First-principles data

PET-OMat-S (machine-learned potential) gives Cu2CaSiAs in I4mm a minimum optical phonon frequency ω_min at the Γ point (imaginary modes negative) of 72.62 cm⁻¹.
rVV10 predicts that SiSTe in R-3m ((0001)-plane biaxial strain: +1.5%, cell clamped out of plane) has a minimum optical phonon frequency ω_min at the Γ point (imaginary modes negative) of 22.43 cm⁻¹.
PET-OMAD-S (machine-learned potential) gives ordered In0.8Ga0.2As in Imm2 (-1% [100] uniaxial strain) a minimum optical phonon frequency ω_min at the Γ point (imaginary modes negative) of 42.77 cm⁻¹.
r2SCAN meta-GGA gives cubic Heusler GaNi2Mn a minimum optical phonon frequency ω_min at the Γ point (imaginary modes negative) of 183.9 cm⁻¹.
GGA-PBEsol predicts that TiHfGe2O8 in I-4 has a minimum optical phonon frequency ω_min at the Γ point (imaginary modes negative) of 141.2 cm⁻¹, an average lattice thermal conductivity at room temperature of 5.169 W/mK, a lattice thermal conductivity perpendicular to the c axis at room temperature of 5.903 W/mK, a κph ∥ c at room temperature of 3.701 W/mK and an average κL at room temperature (isotopically pure) of 5.197 W/mK.
GGA-PBEsol predicts that AgAuZr2 in Pmm2 has a minimum optical phonon frequency ω_min at the Γ point (imaginary modes negative) of 59.51 cm⁻¹, an electron-phonon coupling strength λ of 0.761 and an electronic mean free path at room temperature of 2.878 nm.
GGA-PBEsol predicts that Cr4TaTi in F-43m has a minimum optical phonon frequency ω_min at the Γ point (imaginary modes negative) of 177.0 cm⁻¹.
GGA-PBEsol gives ScCa2S3 in P-3m1 (in the Ca2YS3 lattice) a minimum optical phonon frequency ω_min at the Γ point (imaginary modes negative) of 122.8 cm⁻¹.